First-principles data

We ran rev-vdW-DF2 on coplanar S_Se–V_Se defect pair in 2D 2H-WSe2 (free-standing monolayer) and found that its most stable charge with Fermi level in mid gap is 0.00 e.
We ran rev-vdW-DF2 on the Ta_Mo defect in freestanding single-layer 2H-MoS2 at −2% biaxial strain and found that its most stable charge with Fermi level in mid gap is -1 e.